According to r2SCAN+rVV10, a full inhibitor layer of (diethylamino)trimethylsilane (bound by SiMe3(NEt2) + H* → SiC3H9* + C4H11N) on amorphous HfO₂ with 6.7 OH per 100 Å² of surface (A = 1.19 nm², θ = 2.5 molecules nm⁻²) (remark: one patch of a glass that a learned potential made) has a mean length of the Si-O bonds to the surface of 1.66 Å, a mean Bader charge of a molecule's largest adsorbed fragment of 0.84 e and a change in the cell's dipole moment from the uninhibited surface (positive if its positive end points outward) of 0.13 e Å.
According to r2SCAN+rVV10, an inhibitor layer of (dimethylamino)trimethylsilane (bound by SiMe3(NMe2) + H* → SiC3H9* + C2H7N) on amorphous SiO₂ with 4.1 OH per 100 Å² of surface (A = 1.45 nm², θ = 0.7 molecules nm⁻²) (remark: one patch of a glass that a learned potential made; the slab has a lower form) has a mean length of the Si-O bonds to the surface of 1.65 Å, a mean Bader charge of a molecule's largest adsorbed fragment of 0.88 e and a change in the cell's dipole moment from the uninhibited surface (positive if its positive end points outward) of 0.07 e Å.
At the r2SCAN+rVV10 level, a full inhibitor layer of tris(dimethylamino)(methyl)silane (bound by SiMe(NMe2)3 + H* → SiC5H15N2* + C2H7N) on amorphous Al₂O₃ with 7.2 OH per 100 Å² of surface (A = 1.11 nm², θ = 1.8 molecules nm⁻²) (remark: one patch of a glass that a learned potential made; the full layer is bonded otherwise than a lone molecule; the slab has a lower form) shows a mean length of the Si-O bonds to the surface of 1.61 Å, a mean Bader charge of a molecule's largest adsorbed fragment of 0.86 e and a change in the cell's dipole moment from the uninhibited surface (positive if its positive end points outward) of 0.23 e Å.